Computed values

fully H-covered Si(111) surface (one terminal H per first-layer Si), band of the antisymmetric C-H stretch of CH3 bonded to N (6 modes per cell) at the reacting site after the step Si-H* + Hf(NEtMe)4 → Si-Hf(NEtMe)3* + HNEtMe, slab model with a cell area of 1.2 nm² | r2SCAN+rVV10 (remark: the product may have lower forms) | average interatomic distance in the bonds that stretch: 1.099 Å | interatomic force constant along the bond axis, from the Cartesian Hessian: 27.9 eV/Å²
SiO<sub>2</sub>(101) (α-cristobalite, 4.9 single silanols/nm²), band of the symmetric Si-H stretch of SiH2 bonded to I and O (one mode per cell) at the reacting site after the step O-H* + SiH2I2 → O-SiH2I* + HI, slab model with a cell area of 1.6 nm² | rev-vdW-DF2 (remark: the product may have lower forms) | average interatomic distance in the bonds that stretch: 1.483 Å